Computed values

We ran MACE-MPA-0 (machine-learned potential) on a neutral V<sub>O</sub> center (next to 2 Ta and 1 Y) in YScTa<sub>2</sub>O<sub>8</sub> [P2] (24-atom cell, from the pure elements) and found that its formation enthalpy is 6.28 eV.
When a neutral Li<sub>i</sub> center in bcc lithium metal (54-atom cell, from the pure elements) is calculated with MEAM (force field) (remark: doubtful), the formation enthalpy is 0.68 eV.
We ran PBE on a neutral V<sub>Pb</sub> center in PbSnTe<sub>2</sub> [P-1] (32-atom cell, from the pure elements) and found that its formation enthalpy is 1.20 eV.
We ran r2SCAN on a neutral Sn vacancy in alpha-SnO [P4/nmm] (under -0.75% of biaxial strain in the (001) plane, 32-atom cell, O-rich) (remark: doubtful: it includes the strain energy of another functional's geometry) and found that its formation enthalpy is -1.03 eV.